Simulation summary

CCSD(T)//ωB97X-D3(BJ) run on gaseous BiMe2, name: dimethylbismuth (remark: not checked against measurements) finished: vertical IP = 7.15 eV, VEA = 0.80 eV, adiabatic EA = 0.93 eV, anion vertical electron detachment energy (VEDE) = 0.89 eV